Calculated properties

bare α-quartz SiO2(0001), closed by siloxane bridges, etch step (*O)3SiF + HF(g) + H2O(g) → (*O)2SiF2 + *OH + H2O(g) (HF breaking the Si-O back bond, with H2O as the proton's relay; once the site has reacted with 1 HF), 1.44 nm² cell; transition-state theory on RPBE//r²SCAN+rVV10 (remark: r2SCAN+rVV10 missed its lab check on barriers); log₁₀ of the surface reaction rate constant k (s⁻¹) from the adsorbed state at 25 °C -2.6
amorphous Si3N4 functionalized with NH2 (4.3/nm²) and NH (4.3/nm²), etch step (*N)2SiF2 + HF(g) + HF(g) → (*N)SiF3 + *NH + HF(g) (HF breaking the Si-N back bond, with a second HF as the proton's relay; once the site has reacted with 1 HF), at the Si atom initially bonded to two F (1.59, 1.60 Å) and two N (1.71, 1.73 Å), 1.71 Å bond cleaved, 1.16 nm² surface cell; transition-state theory on HSE06-D3(BJ)//r²SCAN+rVV10 (remark: r2SCAN+rVV10 missed its lab check on barriers; a higher saddle may lie on the way; a proton is already shared or passed in the adsorbed state; its edge-sharing tetrahedra may be unusually reactive; one patch of a glass that a learned potential made; one site of one small amorphous model; the surface is metastable, as it has a lower form); log₁₀ of the surface reaction rate constant k (s⁻¹) from the adsorbed state at 25 °C -7.7; log₁₀ of the surface reaction rate constant k (s⁻¹) from the adsorbed state at 250 °C 1.0; log₁₀ of the surface reaction rate constant k (s⁻¹) from the adsorbed state at 600 °C 5.7